Calculated properties

PET-OMat-S (machine-learned potential) gives S substituting for As (site 1 of 2) in Al5PAs2Sb2 in P1 (1 in 6) a substitutional energy of -0.19 eV. PBEsol predicts that monoclinic Pd-Au compound PdAu4 in C2/m, no. 12 has a formation energy per atom of -0.06 eV atom⁻¹.